Computed values

gaseous SnFCl3 (name: trichlorofluorotin) was studied in binary-encounter-Bethe (BEB) theory on Hartree-Fock orbitals with an ωB97M-V threshold, where its peak electron-impact TICS equals 12.2 Å². gaseous YCl2(NCO) (name: dichloro(isocyanato)yttrium) was studied in binary-encounter-Bethe (BEB) theory on Hartree-Fock orbitals with an ωB97M-V threshold (remark: not checked against measurements; Hartree-Fock's electronic state may differ from DFT's), where its peak electron-impact TICS equals 13.8 Å² and its peak position of the electron-impact ionization cross section equals 78 eV.